Computed values

1. dilithium oxide in Fm-3m, under uniaxial strain of +0.8% in the [110] direction: PBEsol+D3 energy relative to the unstrained cell 0.250 meV/atom, uniaxial stress, positive in tension 1.275 GPa
2. ZrSn2GeO8 in I-4: SG4 volume 10.9 Å³ per atom